Calculated properties

## the reaction 5 MoH2Cp2(g) + 6 SiH2I2(g) → Mo5Si3(s) + 10 CpH(g) + 3 SiI4(g) + 6 H2(g)
CCSD(T) with measured sublimation enthalpies and rev-vdW-DF2's formation energy of the solid results
enthalpy change of the reaction at 298 K: -4.09 eV

## amorphous InGaZnO4 with 6.9 OH per nm², band of the O-H stretch of OH bonded to Ga (one mode per cell) at the reacting site before the step O-H* + O-SiMe2(NMe2)* → (O)2SiMe2* + HNMe2 (earlier: SiMe2(NMe2)2 binds at O-H and loses NMe2 as HNMe2), 1.2 nm² cell
GGA-PBEsol results
remark: such values missed their lab check in r2SCAN+rVV10; one small patch, and a learned potential made the glass
wave number (harmonic): 3686 cm⁻¹

## w-AlN, Sr(Al) defect, net spin 2 μB at charge +1 and 1 μB at charge 0
DD-r2SCAN results
generalised configuration coordinate offset ΔQ between the +1 and 0 charge states: 1.95 amu^½ Å
largest shift in atomic position between the relaxed +1 and 0 charge states: 0.15 Å

## reaction Ni(acac)2(g) + SiH3Cl(g) → NiSi(s) + 2 Hacac(g) + HCl(g), Hacac: acetylacetone (enol), acac: acetylacetonate
RPBE//rev-vdW-DF2 results
remark: this method missed its lab check, putting depositions too far uphill
ZPE-uncorrected reaction energy (electronic energies only): -0.88 eV
reaction free energy ΔG(T = 200 °C, p_i = 1 bar for each gas): -1.57 eV
reaction free energy ΔG(T = 300 °C, p_i = 1 bar for each gas): -1.72 eV
reaction free energy ΔG(T = 400 °C, p_i = 1 bar for each gas): -1.87 eV

## cubic GaP, Te(P)-Si(Ga), charge +1, spin 1/2, about C3v symmetry, nucleus: Ga with 4 P at 2.35 to 2.39 Å, 3.93 Å from the atom with the most spin, mean of 6 alike
r2SCAN on HSE06 geometries results
remark: this charge is never the stable one; the isotropic part lacks core polarization; in a test radical the isotropic part was over 25% off the all-electron value
gallium-69 contact hyperfine constant: 52.1 MHz
axial hyperfine coupling constant b of ⁶⁹Ga (with A∥ = a + 2b): 4.21 MHz

## zincite (ZnO), As(O) defect, net spin 1 μB at charge +4 and 0 μB at charge +3
DD-r2SCAN results
remark: it has rearranged away from the named sites; one charge is never the lowest (negative U); the same atoms are lower as another defect; an unsure charge correction
transition level (+4/+3) above E_v: 0.92 eV
transition level (+4/+3) below E_c: 2.43 eV

## Si-Si back-bond oxidation of edge SiHF-Si on an H-saturated Si10 cluster mimicking a (100) silicon face, by H2O2 and NH3 in water, 3 further explicit waters, etchant at 1 mol/L, its parts already together, multistep oxidation
PBE0-D3(BJ)/SMD//B3LYP-D4 results
remark: this method missed its lab check
ΔG_RC relative to isolated reactants (T = 25 °C): 31.2 kJ mol⁻¹
Gibbs free energy of the intermediate (adduct) relative to the separated reactants at 25 °C: 8.1 kJ mol⁻¹
relative Gibbs energy of TS2 at 25 °C (forming Si-O, breaking Si-Si and O-O, transferring H, separated reactants = 0): 15.1 kJ mol⁻¹
Gibbs free energy of the product complex relative to the separated reactants at 25 °C: -471.5 kJ mol⁻¹

## rock-salt MgO, Ga(Mg)-Ga(Mg), charge -1, spin 1/2, about C2h symmetry, nucleus: Mg with 6 O at 2.07 to 2.12 Å, 4.23 Å from the atom with the most spin, mean of 2 alike
HSE results
remark: this charge is never the stable one
²⁵Mg NQCC: -2.10 MHz
asymmetry parameter η: 0.20
spin-up minus spin-down electron count in the atom's Voronoi cell: 0.004 electrons
l = 0 projected spin population in the atom's PAW sphere: 0.001 electrons
integrated p spin density inside the atomic PAW sphere: 0.001 electrons

## cubic Y2O3, Bi(Y) defect, charge -3, spin 1/2, on the Y site with 6 O at a mean 2.28 Å, about C1 symmetry, nucleus: O with 3 Y at 2.13 to 2.25 Å, 2.85 Å from the atom with the most spin
HSE results
remark: this charge is never the stable one
a_iso(¹⁷O): -48.5 MHz
anisotropic ¹⁷O hyperfine coupling constant b (A∥ = a + 2b): -10.2 MHz
¹⁷O quadrupole coupling constant: -1.28 MHz
asymmetry parameter η: 0.63
spin-up minus spin-down electron count in the atom's Voronoi cell: 0.083 electrons
l = 0 projected spin population in the atom's PAW sphere: 0.006 electrons

## α-cristobalite SiO2(101) slab with 4.9 single Si–OH groups per square nanometer of surface, reaction Si-O-H* + AlMe3 → Si-O-AlMe2* + CH4 (next cycle's ligand exchange; following O-H* + SiCl4 → O-SiCl3* + HCl and then O-SiCl3* + H2O → O-SiCl2(OH)* + HCl and then O-SiCl2(OH)* + H2O → O-SiCl(OH)2* + HCl and then O-SiCl(OH)2* + H2O → O-Si(OH)3* + HCl; the grafted Si is bonded to one O of the surface), 1.63 nm² cell
HSE06-D3(BJ)//r2SCAN+rVV10 with a CCSD(T) cluster correction results
remark: not checked against measurements
binding energy of the reactant to the surface (negative if bound): -1.21 eV
E_rxn (non-interacting reactants to non-interacting products): -2.16 eV
energy of reaction with all products still adsorbed, relative to the isolated reactants: -2.31 eV
energy required to desorb the gaseous product: 0.14 eV

## cristobalite-like GeSe2 (I-42d, tetragonal), Pt(i) defect
HSE results
remark: a lower state may be missing; spin-orbit coupling matters here, and is left out; less sure for a partly filled d or f shell; the host's gap may be too narrow; this method missed its lab check
double donor level (+2/+1) above E_v: 0.31 eV
double donor level (+2/+1) below E_c: 2.13 eV
donor level (+1/0) above E_v: 0.72 eV
donor level (+1/0) below E_c: 1.73 eV
transition level (0/−2) above E_v: 1.89 eV
transition level (0/−2) below E_c: 0.55 eV

## CH3O on Ru(10-15) precovered with C10H14 (p-cymene) at 0.6 per nm², 1.69 nm² cell, cymene: p-cymene
optB88-vdW//rev-vdW-DF2 results
remark: the same calculation in rev-vdW-DF2 missed its lab check on clean surfaces; the search may have missed a lower arrangement of the layer
E_f [CH4(g)/H2O(g)/H2(g) reference]: -0.15 eV

## bulk ZnTe (F-43m) in which 1.56% of the tellurium sites are occupied by nitrogen (impurity density 2.8×10²⁰ cm⁻³), periodic array of neutral dopants, at the undoped r2SCAN+rVV10 lattice, no spin-orbit coupling
r²SCAN results
remark: not checked against measurements
depth of the Fermi level below the VBM: 0.094 eV
conduction band minimum relative to the Fermi level: 1.633 eV

## dangling bond on a germanium atom with two Ge and one O nearest neighbors, in the vicinity of the HfO2/Ge(001) interface, 0.4 Å into the Ge from interface 2, the lower (001) face of Ge against HfO2, total charge 0, reaction: Ge-H + H′2 → Ge-H′ + HH′
r2SCAN+rVV10 results
remark: one path at one site in one model; an end point may not be fully relaxed; the path dips below its start; not checked against measurements
reaction energy: 0.00 eV

## Si(111) covered with hydrogen except at the reacting site, band of the B-H stretch of BH3 bonded to Si (the higher in wavenumber of 2 such; one mode per cell) at the reacting site after the step B2H6(g) → BH3* + BH3(g) (at two neighbouring top atoms (bare Si and bare Si)), 1.2 nm² cell
r2SCAN+rVV10 results
remark: not checked against measurements; the product may have lower forms
infrared band strength per cell for out-of-plane polarisation: 43 km/mol

## monoclinic HfO2(-111), hydroxylated with 2.3 nm⁻² terminal OH, 2.3 nm⁻² bridging OH and 2.3 nm⁻² H2O, reaction O-H* + InMe3 → O-InMe2* + CH4 (first ligand exchange), 1.31 nm² cell
transition-state theory on r2SCAN+rVV10 results
remark: this method missed its lab check on barriers
log10 of the reaction rate per free site in s⁻¹ from the gas at 1 Torr and 400 °C: 3.9

## fcc Cu Σ27 (115)[1-10] STGB with Cl, substituting for Cu, 3.01 solute atoms per nm²
LAK + Landauer transport results
remark: the same calculation in r2SCAN missed its lab check on pure metals' clean boundaries; may depend on the cell's size; the solute changed the boundary's structure; may not be converged
Δγ_GB (specific resistance change from the clean GB): 0.308 fΩ m²
RA product: 0.432 fΩ m²
electron reflection coefficient R (mean): 32.8 %
specific Landauer conductance (per unit area): 0.7577 ×10¹⁵ S/m²

## wurtzite Al0.67Sc0.33N(0001) film sandwiched between Ti-terminated TiN(111) electrodes under short-circuit conditions, 8 cation planes thick, ordered alloy with zigzag chains of the rarer cation, rock-salt TiN strained to fit the film, abrupt single-domain model, with Sc in place of all the outermost cations at its top interface, polarized toward the top interface
LDA on r2SCAN+rVV10 geometries results
remark: not checked against measurements; the electrode is strained by up to 5.6%
out-of-plane electric field E_z inside the film (negative if antiparallel to P): 4.2 MV/cm

## amorphous In-Ga-Zn oxide (In:Ga:Zn = 1:1:2), H atom (neighbours Zn at 1.66 Å (which has 3 O), Zn at 1.78 Å (3 O); nearest O at 2.54 and 2.60 Å) at an O vacancy holding one H (charge -1; as H on metal; the missing O was bonded to 2 Ga and 1 Zn; nearest metals Ga at 1.5 Å, Ga at 1.7 Å, Zn at 2.1 Å, Zn at 3.2 Å and Zn at 3.4 Å)
LAK on r2SCAN geometries results
remark: such values missed their lab check, which had only other elements; a learned potential made the glass; metals trap two of the electrons, and in HSE06 such forms are almost never as stable as charge +1; the sign means little, as η is near 1
C_Q(²H): 0.038 MHz
electric field gradient asymmetry parameter: 0.91

## 4H-SiC, P(C)-Cl(C), 4H polytype, charge 0, Cs symmetry
r²SCAN results
average P–Si bond length over 4 bonds to the defect P: 2.119 Å
net μ_spin: 0 μ_B

## a-InGaZnO (In:Ga:Zn = 2:1:3), O atom (of a hydroxyl; neighbours In at 2.20 Å (which has 5 O), Zn at 2.26 Å (5 O), In at 2.40 Å (6 O); H at 1.005 Å; 1.0 Å from the defect) at interstitial H (charge +1; as a hydroxyl; nearest metals In at 2.5 Å, In at 2.6 Å, Ga at 2.6 Å, Zn at 2.7 Å and In at 2.7 Å)
LAK on r2SCAN geometries results
remark: such values missed their lab check; a learned potential made the glass; the sign means little, as η is near 1
¹⁷O quadrupole coupling constant (C_Q): -3.85 MHz
electric field gradient asymmetry parameter: 0.72

## clean Si0.5Ge0.5(001)-2×1, band of the antisymmetric C-H stretch of CH3 bonded to Si (2 modes per cell) at the reacting site after the step SiH3CH3(g) → SiH2CH3* + H* (at the two atoms of one dimer (bare Si and bare Si)), 2.5 nm² cell
rev-vdW-DF2 results
remark: not checked against measurements; the product may have lower forms
infrared band strength per cell for out-of-plane polarisation: 3.4 km/mol

## Br diffusion in Rh (bulk)
r²SCAN results
remark: this method missed its lab check
Arrhenius activation energy for diffusion, including any point-defect formation term: 2.88 eV

## H interstitial in amorphous In-Ga-Zn-O (In:Ga:Zn = 2:3:1), 174-atom sample no. 8
HSE06 (relaxed in HSE06) + transition-state theory with r2SCAN prefactors results
remark: a learned potential made the glass; the activation energy is too high, to judge by measurements
log₁₀(D / cm² s⁻¹) at 100 °C for E_F = E_CBM, including trapping at q = -1: -18.9

## CaF2 bulk (Fm-3m), etch reaction CaF2(s) + 2 H2(g) → CaH2(g) + 2 HF(g)
RPBE//r2SCAN+rVV10 results
remark: only r2SCAN+rVV10 has a lab check's verdict
overall reaction energy per atom removed: 7.65 eV

## hydroxyl-terminated hexagonal La2O3(0001) with a surface OH density of 10.0 nm⁻², reaction O-AlCl2* + H2O → O-AlCl(OH)* + HCl (co-reactant's ligand exchange; following O-H* + AlCl3 → O-AlCl2* + HCl; the grafted Al is bonded to one O and one OH of the surface), 1.20 nm² cell
RPBE//r2SCAN+rVV10 results
remark: r2SCAN+rVV10 missed its lab check on barriers; other bonds change too; the barrier may be largely the molecule's release from another site; the saddle covers only part of the step; the saddle may be that of another motion
forward reaction barrier from the adsorbed state: 0.73 eV
ΔE‡ measured from the infinitely separated reactants: 0.46 eV
overall reaction barrier, maximum energy rise from any state to a subsequent state, including product desorption: 1.21 eV

## cubic Au-Al compound AuAl2 (Fm-3m, cubic), free-standing (111) slab, 1.73 nm thick,, 15 atomic layers, both faces Al-terminated and cut 0.87 Å above the next Au layer
RPBE on rescaled r2SCAN geometries results
remark: this method missed its lab check on elements' work functions
work function: 4.30 eV

## amorphous gallium zinc oxide with an atomic Ga:Zn ratio of 1:5, O atom (bonded to 4 Zn; 2.98 Å from the defect) at an O vacancy holding one H (charge +1; as H on metal; the missing O was bonded to 4 Zn; nearest metals Zn at 1.8 Å, Zn at 1.9 Å, Zn at 2.6 Å, Zn at 2.7 Å and Zn at 3.1 Å)
r²SCAN results
remark: not checked against measurements; a learned potential made the glass; without the cell's charged background, about 0.2 eV higher per unit of positive charge; with the core hole its sign may differ
initial-state ΔBE(O 1s) vs. the O mean in the defect-free film: 0.22 eV
initial-state ΔBE(O 1s) vs. the same atom without the defect: 0.19 eV

## diffusion of the pair of substitutional Cl and a vacancy on Al sites along the (112)[1-10] symmetric tilt grain boundary in θ-CuAl2
r²SCAN results
remark: not checked against measurements; a path might leave an antisite behind; a lower path may exist
[1-10] migration barrier: 1.64 eV
[11-1] migration barrier: 1.46 eV
lowest activation energy for migration along the boundary minus that in the bulk: 0.24 eV
migration barrier in the easiest direction minus the bulk's, plus the segregation energy: -0.75 eV

## SiOₓ glass (x = 1.75, simulated as Si40O70), reaction Si-Si + HBr → Si-Br + H-Si of one molecule with one Si-Si bond, at one 2.32 Å bond picked for a low transition state, with the attacked Si bonded to 3 O and 1 Si, and the leaving Si to 3 O and 1 Si at angles of 104°, 114° and 115° to the bond
r2SCAN on r2SCAN+rVV10 geometries results
remark: not checked against measurements; the glass is a bond-switching model
energy of the pre-reaction complex relative to the gas-phase molecule and the bare glass: -0.10 eV

## sapphire (Al2O3), Ag(Al) defect, net spin 1 μB at charge +1 and 2 μB at charge 0
r²SCAN results
remark: such barriers missed their lab check, and real ones can be far lower
nonradiative hole capture barrier in the Marcus approximation, charge state 0 before capture: 0.00 eV

## bare m-ZrO2(001) surface, reacted SiMe3Cl (split into C3H9Si (on O) and Cl (on Zr)), coverage 0.93 per nm²
r2SCAN on r2SCAN+rVV10 geometries results
remark: the surface is metastable, as it has a lower form; other products may be lower
adsorption-induced vacuum level shift ΔE_vac (relative to the surface without adsorbate): -0.18 eV